PET-MAD-S 1.6+D3(BJ) (machine-learned potential) run on K2TaSCl5 (I4mm) finished: E_form = -1.9 eV/atom